First-principles data

| Crystal | Space group | Case | Method | Average electron effective mass [mₑ] |
|---|---|---|---|---|
| MgHgTe2 | Pmn21 | +1.5% uniaxial strain along [010], other dimensions held | r²SCAN | 0.10 |
| Ga2Al5Sb7 | R3m | +1% biaxial strain in the (0001) plane | PBEsol | 0.10 |
| BaCa3Ge4O12 | Pm | -3.6% biaxial strain in the (100) plane, other dimensions held | PBEsol | 0.43 |
| Sc₂In₂P₃F₃ | C2 | uniaxial [010] strain of -1.5% | PBEsol | 0.21 |